First-principles data

According to r²SCAN+U, CaFe2Sb2(PO4)6 (R-3) has a 3d orbital population per Fe atom (occupied states) of 5.6, a barycentre of the filled part of the Fe 3d band referenced to the valence band edge Ev of -5.40 eV, a 5s orbital population per Sb atom (occupied states) of 0.7, a barycentre of the filled part of the Sb 5s band referenced to the valence band edge Ev of -10.03 eV, a 5p orbital population per Sb atom (occupied states) of 1.1 and a barycentre of the filled part of the Sb 5p band referenced to the valence band edge Ev of -6.76 eV.

At the r²SCAN+rVV10 level, C13H18O6 (C2) shows a Bader partial charge averaged over C sites of 0.46 e, a Bader partial charge averaged over H sites of 0.06 e and a Bader partial charge averaged over O sites of -1.17 e.